Simulation summary

According to DFT-r2SCAN, BaRh$_{5}$As$_{3}$ (space group Cmcm, #63) has an E$_{f}$ of -0.68 eV per atom.